Computed values

1. UNiPt$_4$ (F$\bar{4}$3m): r²SCAN-L (remark: doubtful: it includes the strain energy of another functional's geometry) energy of mixing from UPt5 and UNi5 in the F-43m structure 97.87 meV/atom